First-principles data

Compound; Case; Functional; Calculated smallest valence-to-conduction band gap at the same k-point [eV]
Bi2 Se1 Te2; two-dimensional (2D) nanosheet, bilayer, parallel stacking, Te over Bi; PBE+D3(BJ); 0.682